Computed values

Calculations on BPSe3 in P213 with r2SCAN yield a net magnetization of 0.00 μ_B/atom.
Calculations on ReK3N3 in Cmcm with r2SCAN yield a formation energy of -0.38 eV/atom.
When CrFeNiO4 (Fd-3m) is measured, the saturation moment per atom is 0.11 μB (per formula unit, saturation at 0 K, magnetization). Calculations on CrFeNiO4 in Imma with PBE yield a net magnetization of 0.00 μ_B/atom.
With r2SCAN+rVV10, we obtain for Bi3TeSe2F3 in Cm a net magnetization of 0.00 μ_B/atom.